Calculated properties

| formula | symmetry | system | theory | remark | result |
|---|---|---|---|---|---|
| ZrAl$_{3}$ | No. 12 | substitutional Hf on the Zr site (Hf$_{Zr}$), 1 in 8 | GGA-PBEsol | - | substitution energy 0.40 eV |
| Sc$_{2}$Te$_{3}$(010) | No. 11 | 10.1 Å film | r²SCAN | - | ionization potential 5.49 eV |
| ZrVSe$_{4}$(100) | No. 4 | 11.1 Å film | HSEsol | doubtful: it includes the strain energy of another functional's geometry | specific surface energy 0.16 J/m² |
| Cs$_{4}$TeHI(100) | No. 107 | 14.1 Å film | GGA-PBEsol | - | specific surface energy 0.18 J/m² |
| Nb$_{4}$SiBi$_{2}$ | No. 140 | - | HSE12s | - | DOS within ~0.4 eV of E$_{F}$ 0.474 states/eV per atom |
| Hf$_{5}$Si$_{3}$ | No. 193 | substitutional Fe on the Si site (Fe$_{Si}$), 16.7% Fe | HSE06 | - | DOS within ~0.4 eV of E$_{F}$ 0.415 states/eV per atom; degree of spin polarisation around E$_{F}$ 7.20 %; total magnetization of the cell 2.268 Bohr magnetons; largest local magnetic moment (spin contribution) 3.018 Bohr magnetons |
| K$_{2}$VFCl$_{4}$ | No. 123 | neutral vanadium vacancy (Vac$_{V}$), 32-atom cell | r²SCAN+rVV10 | doubtful: the average over energy may be far from the value at the Fermi level itself, and can even change the other way | DOS within ~0.4 eV of E$_{F}$ 0.375 states/eV per atom; degree of spin polarisation around E$_{F}$ 57.05 % |
| Ru$_{2}$Ir$_{2}$CuAl$_{3}$(11$\bar{2}$0) | No. 166 | 4.2 Å film | r²SCAN | - | DOS within ~0.2 eV of E$_{F}$ 1.075 states/eV per atom |
| LaZnSi | P-6m2 | (11-20) surface, 16.7 Å film | PET-OMAD-S (machine-learned potential) | - | specific surface energy 1.08 J/m² |
| TaSi$_{2}$C$_{3}$(010) | No. 36 | 8.5 Å film | r²SCAN | - | E$_{vac}$ − E$_{F}$ 4.34 eV |
| Pb$_{2}$SnSe$_{2}$Te | No. 156 | substitutional Bi on the Sn site (Bi$_{Sn}$), 1 in 4 | r²SCAN+rVV10 | - | substitution energy 0.70 eV |
| Ba$_{2}$CaMoO$_{6}$(010) | No. 12 | 8.8 Å film | HLE17 | - | calculated E$_{g}$ (direct) 2.013 eV |
| RbSr$_{2}$TaO$_{5}$(010) | No. 71 | 9.4 Å film | r²SCAN | - | CBM depth below vacuum 3.02 eV |
| MgZn$_{2}$WO$_{6}$ | No. 146 | neutral Zn vacancy (V$_{Zn}$) (6-fold site), 40-atom cell | GGA-PBEsol | - | average outward movement of the atoms coordinating the defect site 0.178 Å; maximum host-atom displacement 0.732 Å |
| Zn5TeS2Se2 | P1 | - | GGA-PBEsol | - | ΔE$_{f}$ -0.66 eV atom⁻¹ |
| Ag$_{2}$CdSiSSe$_{3}$ | No. 8 | substitutional Sb on the Cd site (Sb$_{Cd}$), 1 in 4 | GGA-PBEsol | - | calculated energy gap between occupied and unoccupied states 0.000 eV |
| ordered In$_{0.125}$Al$_{0.875}$P$_{0.75}$As$_{0.25}$ | No. 8 | - | HSE06 | - | calculated maximum gap around the Fermi energy 2.109 eV; calculated energy gap between occupied and unoccupied states 2.109 eV |
| MgPt$_{2}$Ga(10$\bar{1}$0) | No. 194 | 11.0 Å film | GGA-PBEsol | - | DOS within ~0.2 eV of E$_{F}$ 0.412 states/eV per atom |
| Zr2VFe3 | P63/mmc | - | GGA-PBEsol | - | DOS within ~0.4 eV of E$_{F}$ 1.158 states/eV per atom; degree of spin polarisation around E$_{F}$ -14.28 %; G$_{H}$ 52.88 GPa; Young's modulus (Voigt–Reuss–Hill average) 143.5 GPa; C$_{11}$ 289.5 GPa; C$_{12}$ 138.1 GPa |
| Ca$_{3}$Zn$_{2}$Si$_{4}$(010) | No. 12 | 4.1 Å film | r²SCAN+rVV10 | - | specific surface energy 1.15 J/m² |
| Mo$_{2}$C | No. 162 | - | rVV10 | - | DOS within ~0.4 eV of E$_{F}$ 0.644 states/eV per atom |
| Pd$_{2}$Sn | No. 189 | substitutional Pb on the Sn site (Pb$_{Sn}$) (11-fold site), 11.1% Pb | r²SCAN-L | doubtful | DOS within ~0.4 eV of E$_{F}$ 0.300 states/eV per atom |
| β-W(311) | - | 5.1 Å film | r²SCAN | - | average nearest-neighbour interatomic distance 2.566 Å; vertical distance between the film's topmost and bottommost nuclei 4.691 Å; smallest interatomic separation 2.450 Å |
| HfZr$_{4}$Ti$_{2}$N$_{7}$ | No. 160 | substitutional C on the N site (C$_{N}$) (site 2 of 7), 14.3% C | GGA-PBEsol | - | DOS within ~0.4 eV of E$_{F}$ 0.337 states/eV per atom |
| Ag$_{3}$Cu$_{2}$Al$_{5}$ | No. 8 | neutral antisite Ag on the Al sublattice (Ag$_{Al}$) (next to 5 Ag, 6 Al and 1 Cu), 30-atom cell | MGGAC | - | DOS within ~0.4 eV of E$_{F}$ 0.219 states/eV per atom |
| InGaAlP3 | Cc | (010) surface, 5.9 Å film | HISS | doubtful: it includes the strain energy of another functional's geometry | specific surface energy 1.02 J/m² |
| Pt2ZnGe2 | - | (11-20) film, about 9 Å thick (on the ordered crystal's own axes), with Ni for the outermost Pt | HISS | - | E$_{vac}$ − E$_{F}$ 4.50 eV |
| Pd$_{8}$AgTe$_{2}$(100) | No. 12 | 13.8 Å film | HSE06 | - | E$_{vac}$ − E$_{F}$ 4.81 eV |
| gray antimony (Sb) | - | substitutional Mg impurity (Mg$_{Sb}$), 1 in 32 | GGA-PBEsol | - | DOS within ~0.4 eV of E$_{F}$ 0.302 states/eV per atom |
| Ta$_{2}$VFe | No. 123 | - | GGA-PBEsol | - | B$_{0}$ 226 GPa |
| Ga$_{2}$TaSbO$_{8}$ | No. 65 | neutral Ga vacancy (V$_{Ga}$), 24-atom cell | PBEsol+SOC | - | total magnetization of the cell 2.999 Bohr magnetons; largest local magnetic moment (spin contribution) 0.606 Bohr magnetons; largest single-atom μ$_{orb}$ (magnitude) 0.009 Bohr magnetons |
| RuPt$_{2}$Au | No. 166 | - | PET-OMAD-S (machine-learned potential) | - | ΔE$_{f}$ 0.07 eV atom⁻¹ |